Formula & Symmetry & Case & Functional & Remark & γ$_{surf}$ [J/m²] \\
\hline
CrB-type YSi & Cmcm & (111) surface & r2SCAN+rVV10 & - & 1.33 \\
MgNbAl$_{2}$ (101) & P4/mmm & - & GGA-PBEsol & - & 1.50 \\
Na$_{2}$LiBa$_{4}$AgTe$_{4}$F$_{4}$ (114) & P$\bar{4}$m2 & - & r2SCAN+rVV10 & - & 0.59 \\
Al$_{3}$RuO$_{6}$ (10$\bar{1}$4) & R3 & - & r²SCAN & may be polar & 1.91 \\
antiperovskite La3InN & Pm-3m & (111) surface & GGA-PBEsol & - & 1.09 \\
CdIn$_{3}$GeN$_{5}$ (011) & C222$_{1}$ & - & r²SCAN & - & 1.55 \\
LiMg4Zn2AlO8 & I4/mmm & (001) surface & r2SCAN+rVV10 & - & 1.18 \\
BiSiBO5 & P31 & (11-20) surface & r²SCAN & may be polar & 0.70 \\
Ni$_{2}$Pd$_{4}$Pt$_{3}$ (010) & Cmmm & - & r²SCAN & - & 1.74 \\
Ba2Cu2HfS5 & C2/m & (31-1) surface & r²SCAN & - & 0.36 \\
Mn$_{2}$Fe$_{7}$Si$_{3}$ (11$\bar{2}$0) & P3m1 & - & r²SCAN & - & 2.11 \\
Ba$_{3}$Cu$_{2}$ScInO$_{5}$Te$_{2}$ (010) & Cmcm & - & r²SCAN & - & 0.67 \\
Al$_{3}$MoO$_{6}$ (0001) & R32 & - & r2SCAN+U & - & 1.62 \\
Na$_{2}$Dy$_{2}$Cu$_{4}$Sc$_{2}$S$_{9}$ (20$\bar{1}$) & C2/m & - & r²SCAN & - & 0.65 \\
La$_{8}$PdTa$_{6}$MoO$_{32}$ (1$\bar{1}$0) & P1 & - & r²SCAN & may be polar & 1.18 \\
Zr$_{3}$Ni (001) & Pnma & spin-restricted & r²SCAN & - & 1.86 \\
Ti$_{2}$VBC$_{2}$ (010) & Cmcm & - & r²SCAN & - & 2.07 \\
Mo3GaSi5 & I4mm & (001) surface & r²SCAN & - & 1.77 \\
Ba$_{6}$Sr$_{4}$V$_{6}$O$_{25}$ (01$\bar{1}$1) & P3 & - & r²SCAN & - & 0.62 \\
Ir$_{3}$Si$_{4}$ (101) & Pnma & - & r²SCAN & - & 1.97 \\
NiTe$_{3}$ (100) & P2/m & spin-restricted & r2SCAN+rVV10 & - & 0.31 \\
tetragonal Pt$_{3}$Al (101) & P4/mbm & - & r²SCAN & - & 1.84 \\
Zr$_{14}$NbAg$_{2}$Hg$_{2}$Sn (001) & P4$_{2}$/m & - & r2SCAN+rVV10 & - & 2.05 \\
HoWO$_{4}$Cl (001) & P4/nmm & - & r²SCAN & - & 0.32 \\
SrLa$_{4}$O$_{7}$ (001) & C2/m & - & r²SCAN & - & 0.74 \\
Ta$_{4}$FeSiB$_{2}$ (103) & I4/mcm & - & r²SCAN & - & 3.29 \\
Ca$_{2}$NiPdGe$_{2}$ (001) & P$\bar{4}$m2 & spin-restricted & r²SCAN & - & 0.54 \\
Zn$_{15}$Hf$_{16}$GeO$_{48}$ (10$\bar{1}$4) & R3 & - & r²SCAN & - & 1.41 \\
MgHf$_{3}$B$_{8}$ (11$\bar{2}$1) & P6/mmm & - & r²SCAN & - & 2.93 \\
Y$_{8}$AuIn$_{7}$O$_{24}$ (1$\bar{1}$0) & P$\bar{1}$ & - & r²SCAN & - & 1.11 \\
MoAlSi & Fdd2 & (113) surface & r²SCAN & - & 2.14 \\
Al$_{35}$Si$_{2}$P$_{35}$ (11$\bar{2}$0) & P3m1 & - & r²SCAN & - & 0.93 \\